First-principles data

crystal & system & functional & remark & result \\
\hline
pristine surface of amorphous InGaZnO$_4$ & surface Zn atom (bonded to 3 O, and to N of the adsorbate; 1.5 Å below the adsorbate-free surface's top heavy atom; one of 2 alike) beside intact adsorbed SiMe2(NMe2)2, surface coverage 0.86 nm⁻² & HSE06 ΔSCF on r²SCAN+rVV10 geometries & its lab check passed, but had no case like this; one small patch, and a learned potential made the glass & Zn 2p3/2 core-level shift with respect to the substrate line 0.32 eV \\
hydroxylated wurtzite ZnO(0001) with a bridging OH density of 5.6 × 10¹⁴ cm⁻² & surface Zn atom (bonded to 4 O; 1.2 Å below the adsorbate-free surface's top heavy atom; one of 3 alike) beside reacted SiCl4 (split into Cl3Si (on O) and Cl (on Zn)), surface coverage 0.92 nm⁻² & r²SCAN ΔSCF on r²SCAN+rVV10 geometries & its lab check passed, but had no case like this; the slab has an unscreened polarization field; the slab's own field lowers the top's lines by roughly 0.2 eV against the substrate's; other products may be lower & Zn 2p3/2 core-level shift with respect to the substrate line 0.56 eV; initial-state term of ΔE$_B$(Zn 2p3/2) relative to the substrate line 0.35 eV \\